First-principles data

1. oxygen vacancy near the a-La2O3/a-SiO2 interface, 4.1 Å deep in the a-La2O3 layer measured from interface 1, bonded to 4 La: hybrid DFT (HSE06) (remark: one site in one model; the glass itself may hold the carrier; a lower electronic state wasn't relaxed; not converged with the cell's size; this method missed its lab check) vertical CTL (+1 → 0) referenced to the VBM of a-La2O3 4.79 eV, E_rel (q: +1 → 0, after the vertical transition) 0.71 eV, vertical CTL (0 → +1) referenced to the VBM of a-La2O3 3.35 eV, E_rel (q: 0 → +1, after the vertical transition) 0.74 eV, ΔQ between the relaxed geometries of charge states +1 and 0 4.5 amu^½ Å
2. interstitial H near the interface of amorphous La2O3 on amorphous HfO2, 2.6 Å into the amorphous HfO2 from interface 1, bonded to 1 O at charge +1, bonded to 1 Hf + 2 La at charge -1: hybrid DFT (HSE06) (remark: one site in one model; a metastable level; the H stays a proton, with its electrons on the stack's own atoms; a charge may be bound only by the small cell; its depth differs with its charge; this method missed its lab check; includes rebonding) vertical CTL (-1 → 0) referenced to the VBM of a-La2O3 -0.05 eV, E_rel (q: -1 → 0, after the vertical transition) 1.59 eV, ΔQ between the relaxed geometries of charge states 0 and -1 15.7 amu^½ Å